Calculated properties

Task: estimate the r2SCAN+rVV10 result for the band of the C-C stretch of CH3 bonded to C (mixed with the rock of CH3 bonded to C; the higher in wavenumber of 2 such; 2 modes per cell) at the reacting site after the step O-SiMe3* + [AlMe2(OiPr)]2 → O-Al2Me3(OiPr)2* + SiMe4 (earlier: SiMe3(NMe2) binds at O-H and loses NMe2 as HNMe2) on α-cristobalite SiO$_{2}$(101) surface with 4.9 single silanol groups per nm² (1.6 nm² cell) (remark: not checked against measurements; the product may have lower forms).
Answer: infrared intensity (per cell, field normal to the surface) 30 km/mol

Task: estimate the DFT (PBEsol) result for the band of the Ru-C stretch of C bonded to O and Ru (one mode per cell) at the reacting site before the step W(CO)5* → W(CO)4* + CO* (earlier: W(CO)6 dissociates at its bond to CO) on uncovered (0001) face of ruthenium (1.0 nm² cell) (remark: not checked against measurements).
Answer: infrared intensity (per cell, field normal to the surface) 0.0 km/mol

Q: What does r2SCAN+rVV10 give for the band of the Ga-O stretch of OH bonded to Ga (the lower in wavenumber of 2 such; one mode per cell) at the reacting site after the step O-ZrCl3* + H2O → O-ZrCl2(OH)* + HCl (earlier: ZrCl4 binds at O-H and loses Cl as HCl) on amorphous InGaZnO$_{4}$ slab bearing 6.9 OH per square nanometer of surface (1.2 nm² cell) (remark: not checked against measurements; one small patch, and a learned potential made the glass; other bonds also changed, which the equation doesn't show; the product may have lower forms)?
A: The infrared intensity (per cell, field normal to the surface) is 5.5 km/mol.

Task: estimate the r2SCAN+rVV10 result for the band of the antisymmetric N-H stretch of NH2 bonded to Si (one mode per cell) at the reacting site after the step Ru(chd)(CO)3 → Ru(chd)(CO)2* + CO (chd = 1,3-cyclohexadiene) on β-Si$_{3}$N$_{4}$(0001) covered with NH$_{2}$ (6.0 nm⁻²) and NH (6.0 nm⁻²) (1.5 nm² cell) (remark: not checked against measurements; the product may have lower forms).
Answer: infrared intensity (per cell, field normal to the surface) 0.6 km/mol

Q: What does r2SCAN+rVV10 give for the band of the bend of SiH bonded to three Si (10 modes per cell) at the reacting site before the step Si-H* + MoCl5 → Si-MoCl4* + HCl on H-passivated Si(100)-2×1 surface made up of H–Si–Si–H dimers (1.2 nm² cell) (remark: not checked against measurements)?
A: The infrared intensity (per cell, field normal to the surface) is 1.1 km/mol.

Task: estimate the r2SCAN+rVV10 result for the band of the skeletal bend at CH bonded to two C and two W (mixed with the skeletal bend at C bonded to two C, N and two W; one mode per cell) at the reacting site after the step aniline → NHPh* + H* (aniline dissociates at a bond to H) on uncovered (110) face of tungsten (1.1 nm² cell) (remark: not checked against measurements; the product may have lower forms).
Answer: infrared intensity (per cell, field normal to the surface) 0.0 km/mol

Task: estimate the rev-vdW-DF2 result for the band of the antisymmetric C-H stretch of CH2 bonded to C and Si (mixed with the antisymmetric C-H stretch of CH3 bonded to C; one mode per cell) at the reacting site after the step O-H* + Si(nPr)Cl3 → O-Si(nPr)Cl2* + HCl on hydroxylated α-Al$_{2}$O$_{3}$(0001) (15.3 bridging OH/nm²) (1.4 nm² cell) (remark: not checked against measurements; the product may have lower forms).
Answer: infrared intensity (per cell, field normal to the surface) 0.2 km/mol

Task: estimate the rev-vdW-DF2 result for the band of the Ir-C stretch of CH3 bonded to Ir (one mode per cell) at the reacting site before the step Me* → CH2* + H* (earlier: Me is adsorbed alone) on uncovered (111) face of iridium (1.0 nm² cell) (remark: not checked against measurements).
Answer: infrared intensity (per cell, field normal to the surface) 0.1 km/mol

Q: What does rev-vdW-DF2 give for the band of the antisymmetric N-H stretch of weakly hydrogen-bonded NH2 bonded to two Hf (one mode per cell) at the reacting site after the step N-H* + MoO2Cl2 → N-MoO2Cl* + HCl on aminated m-HfO$_{2}$(001) carrying 3.8 μ2-NH$_{2}$ and 3.8 μ2-OH per nm² (1.1 nm² cell) (remark: not checked against measurements; the product may have lower forms)?
A: The infrared intensity (per cell, field normal to the surface) is 0.2 km/mol.

Task: estimate the r2SCAN+rVV10 result for the band of the antisymmetric N-C stretch of CH3 bonded to N (mixed with the rock of CH3 bonded to N; one mode per cell) at the reacting site after the step SiMe3(NMe2) → SiMe3* + NMe2* on uncovered (111) face of gold (1.2 nm² cell) (remark: not checked against measurements; the real surface's full reconstruction is left out; the product may have lower forms).
Answer: infrared intensity (per cell, field normal to the surface) 0.0 km/mol

Q: What does HSE06-D3(BJ) give for the band of the antisymmetric N-C stretch of CH3 bonded to N (mixed with the rock of CH3 bonded to N; the 3rd highest in wavenumber of 3 such; 2 modes per cell) at the reacting site after the step Hf(NMe2)4 → Hf(NMe2)3* + NMe2* on clean AlN(10$\bar{1}$0) (0.9 nm² cell) (remark: not checked against measurements; this method's intensities are noisy here, and weak ones by twofold or more; the product may have lower forms)?
A: The infrared intensity (per cell, field normal to the surface) is 0.2 km/mol.

Q: What does rev-vdW-DF2 give for the band of the symmetric Mo-O stretch of O bonded to Mo and Y (one mode per cell) at the reacting site after the step O-H* + MoO2Cl2 → O-MoO2Cl* + HCl on hydroxylated bixbyite Y2O3(111), with 3.1 bridging OH per nm² (1.9 nm² cell) (remark: not checked against measurements; the product may have lower forms)?
A: The infrared intensity (per cell, field normal to the surface) is 74 km/mol.

Task: estimate the DFT (PBEsol) result for the band of the twist of CH2 bonded to C and N (3 modes per cell) at the reacting site after the step Si-H* + Hf(NEtMe)4 → Si-Hf(NEtMe)3* + HNEtMe on H-passivated Si$_{0.5}$Ge$_{0.5}$(100)-2×1 surface with one H atom per dimer atom (1.2 nm² cell) (remark: not checked against measurements; one random arrangement of the alloy; the product may have lower forms).
Answer: infrared intensity (per cell, field normal to the surface) 3.0 km/mol

Q: What does r2SCAN+rVV10 give for the band of the skeletal bend at N bonded to two C, Ge and Hf (mixed with the skeletal bend at Ge bonded to three Ge and N; skeletal bend at CH2 bonded to C and N; the 3rd highest in wavenumber of 3 such; one mode per cell) at the reacting site after the step Hf(NEtMe)4 → Hf(NEtMe)3* + NEtMe* on clean p(2×2)-reconstructed Ge(100) surface with asymmetric dimers (1.3 nm² cell) (remark: not checked against measurements; the product may have lower forms)?
A: The infrared intensity (per cell, field normal to the surface) is 0.0 km/mol.

Q: What does r2SCAN+rVV10 give for the band of the antisymmetric Sn-O stretch of O bonded to Mo and three Sn (the higher in wavenumber of 2 such; one mode per cell) at the reacting site after the step MoO2Cl2 → MoO2Cl* + Cl* on bare rutile SnO2(110) (1.3 nm² cell) (remark: not checked against measurements; the product may have lower forms; less sure, as it couples to atoms that were held)?
A: The infrared intensity (per cell, field normal to the surface) is 0.9 km/mol.

Q: What does DFT (PBEsol) give for the band of the bend of OH bonded to two La and Mo (the lower in wavenumber of 2 such; one mode per cell) at the reacting site after the step O-H* + MoO2Cl2 → O-MoO2Cl* + HCl on La$_{2}$O$_{3}$(0001) (hexagonal, hydroxylated, 10.0 OH/nm²) (1.2 nm² cell) (remark: not checked against measurements; one of several forms of this termination; the product may have lower forms; rough, from few k-points)?
A: The infrared intensity (per cell, summed over both in-plane directions) is 410 km/mol.